Computed values

Task: estimate the revPBE result for the (010) surface of Ga3As2Sb [Imm2] (6.2 Å film) (remark: doubtful: it includes the strain energy of another functional's geometry).
Answer: E_surf 0.50 J m⁻²